DFT results

Q: What does MS2 give for a sheet of TiSe2?
A: The calculated minimum direct band gap is 1.057 eV.